| compound | space group | functional | result |
|---|---|---|---|
| cubic HfCo$_{4}$Pd | F$\bar{4}$3m, #216 | r2SCAN | absolute value of the spin moment μ$_{S}$ at the Hf site (SOC included) 0.35 Bohr magnetons; absolute value of the spin moment μ$_{S}$ at the Co site (SOC included) 1.83 Bohr magnetons; net spin moment with SOC 6.35 μB per formula unit |
| orthorhombic CuNiSnO$_{4}$ | Imma, #74 | r2SCAN+U | absolute value of the spin moment μ$_{S}$ at the Cu site (SOC included) 0.73 Bohr magnetons; absolute value of the spin moment μ$_{S}$ at the Ni site (SOC included) 1.68 Bohr magnetons |
| LiPu2Br6 | P-31m | r2SCAN+rVV10 | absolute value of the spin moment μ$_{S}$ at the Pu site (SOC included) 5.02 Bohr magnetons; net spin moment with SOC 10.72 μB per formula unit |
| orthorhombic CuPtO$_{2}$ | Pmna, #53 | r2SCAN+U | absolute value of the spin moment μ$_{S}$ at the Cu site (SOC included) 0.63 Bohr magnetons |
| orthorhombic Cs$_{2}$MnAlTe$_{4}$ | Fddd, #70 | r2SCAN+rVV10 | absolute value of the spin moment μ$_{S}$ at the Mn site (SOC included) 3.97 Bohr magnetons |
| rhombohedral PaH$_{2}$I$_{2}$ | R$\bar{3}$m, #166 | r2SCAN+rVV10 | absolute value of the spin moment μ$_{S}$ at the Pa site (SOC included) 0.69 Bohr magnetons; net spin moment with SOC 0.97 μB per formula unit |
| trigonal LiAgPuF$_{6}$ | P$\bar{3}$1c, #163 | r2SCAN+U | absolute value of the spin moment μ$_{S}$ at the Pu site (SOC included) 3.37 Bohr magnetons; net spin moment with SOC 3.86 μB per formula unit |
| tetragonal TlCuF$_{3}$ | I4/mcm, #140 | r2SCAN+U | absolute value of the spin moment μ$_{S}$ at the Cu site (SOC included) 0.78 Bohr magnetons |
| monoclinic K$_{3}$YPu$_{2}$O$_{9}$ | C2, #5 | r2SCAN+U | absolute value of the spin moment μ$_{S}$ at the Pu site (SOC included) 1.82 Bohr magnetons |
| monoclinic Tl$_{2}$TcI$_{4}$Cl$_{2}$ | C2/m, #12 | r2SCAN+rVV10 | absolute value of the spin moment μ$_{S}$ at the Tc site (SOC included) 2.01 Bohr magnetons |
| monoclinic CsTl$_{3}$U$_{2}$Te$_{6}$ | C2/m, #12 | r2SCAN+rVV10 | absolute value of the spin moment μ$_{S}$ at the U site (SOC included) 2.04 Bohr magnetons |
| monoclinic Hf$_{2}$CoGa$_{3}$ | Cm, #8 | r2SCAN | absolute value of the spin moment μ$_{S}$ at the Co site (SOC included) 1.10 Bohr magnetons |
| tetragonal MnAl$_{2}$Te$_{4}$ | P$\bar{4}$2m, #111 | r2SCAN+rVV10 | absolute value of the spin moment μ$_{S}$ at the Mn site (SOC included) 4.35 Bohr magnetons |
| monoclinic Li$_{2}$PaGeSe$_{4}$ | P2/m, #10 | r2SCAN | absolute value of the spin moment μ$_{S}$ at the Pa site (SOC included) 0.76 Bohr magnetons; net spin moment with SOC 0.95 μB per formula unit |
| triclinic KLiHg$_{2}$F$_{8}$ | P$\bar{1}$, #2 | r2SCAN | absolute value of the spin moment μ$_{S}$ at the Hg site (SOC included) 0.32 Bohr magnetons; absolute value of the spin moment μ$_{S}$ at the F site (SOC included) 0.16 Bohr magnetons |
| rhombohedral Mg$_{2}$FeSbO$_{6}$ | R3, #146 | r2SCAN+U | absolute value of the spin moment μ$_{S}$ at the Fe site (SOC included) 3.98 Bohr magnetons |
| orthorhombic MnPd$_{5}$Pt$_{6}$ | Immm, #71 | r2SCAN | absolute value of the spin moment μ$_{S}$ at the Mn site (SOC included) 4.07 Bohr magnetons; absolute value of the spin moment μ$_{S}$ at the Pt site (SOC included) 0.08 Bohr magnetons |
| tetragonal NpCuPO | P4/nmm, #129 | r2SCAN | absolute value of the spin moment μ$_{S}$ at the Np site (SOC included) 2.64 Bohr magnetons |
| tetragonal Ta$_{8}$Fe | I4/mmm, #139 | r2SCAN | absolute value of the spin moment μ$_{S}$ at the Fe site (SOC included) 1.80 Bohr magnetons |
| monoclinic Mn$_{2}$Pd$_{3}$Au$_{4}$ | C2/m, #12 | r2SCAN | absolute value of the spin moment μ$_{S}$ at the Mn site (SOC included) 4.21 Bohr magnetons |
| Cs4PtP2 | R-3m | r2SCAN+rVV10 | absolute value of the spin moment μ$_{S}$ at the Pt site (SOC included) 0.45 Bohr magnetons; absolute value of the spin moment μ$_{S}$ at the P site (SOC included) 0.21 Bohr magnetons |
| trigonal AcNiPuO$_{6}$ | P312, #149 | r2SCAN+U | absolute value of the spin moment μ$_{S}$ at the Ni site (SOC included) 1.67 Bohr magnetons; absolute value of the spin moment μ$_{S}$ at the Pu site (SOC included) 1.07 Bohr magnetons |
| CsPu2F6 | C2/m | r2SCAN | absolute value of the spin moment μ$_{S}$ at the Pu site (SOC included) 4.59 Bohr magnetons; net spin moment with SOC 10.70 μB per formula unit |
| RbGdW2O8 | C2/c | r2SCAN | absolute value of the spin moment μ$_{S}$ at the Gd site (SOC included) 6.84 Bohr magnetons |